With HISS, we obtain for a (100)-oriented surface of BaFeSi3 [I4mm] (8.5 Å slab) a calculated Eg of 0.00 eV. Calculations on a (11-20)-oriented surface of SrAg2Zn [R-3m] (6.8 Å slab) with DFT-PBEsol yield a calculated Eg of 0.00 eV. With DFT-HSE06, we obtain for the (11-20) surface of CoCu5Sn6 [R-3] (3.5 Å film) a calculated Eg of 0.00 eV. With DFT-PBEsol, we obtain for a (11-20)-oriented surface of CoCuSn2 [P-6m2] (6.0 Å slab) a calculated Eg of 0.00 eV.